{"compound": "(100)-oriented B19′ TiNi surface", "system": "11.3 Å film", "method": "r²SCAN", "remark": "doubtful: it includes the strain energy of another functional's geometry", "γ_surf [J/m²]": 2.30}
{"compound": "(010)-oriented CaO2 surface", "space_group": "C2/c, monoclinic", "system": "5.3 Å film", "method": "HISS", "remark": "doubtful: it includes the strain energy of another functional's geometry", "γ_surf [J/m²]": 1.49}